HfSHBr, two-dimensional (2D) nanosheet / HSE06 (remark: doubtful) / conduction band minimum below the vacuum level: 3.9 eV
Na2Ta2SeS3 (P3m1) / HSE06 (remark: doubtful: it includes the strain energy of another functional's geometry) / formation energy from the elements: -1.3 eV atom⁻¹
Y6As5S (C2/m, monoclinic), scandium-on-yttrium substitution (site 2 of 2), substituted fraction x = 1/18 / HSE06 (remark: doubtful: it includes the strain energy of another functional's geometry) / substitutional energy: 0.6 eV
Ba2Au3Ge (Pmm2, orthorhombic) / HSE06 / density of states within about 0.4 eV of the Fermi energy: 0.418 states/eV per atom